r²SCAN predicts that the selenium-copper pair (Se(As)–Cu(Ga)) in zinc-blende GaAs [F-43m, no. 216] (in the q = -1 charge state) (remark: such values missed their lab check; one k-point can split like atoms by about 0.3 eV) has a ΔEB(As 3d) relative to the perfect crystal (initial state, mean of 3 atoms 3.0 Å from the defect centre) of -0.71 eV.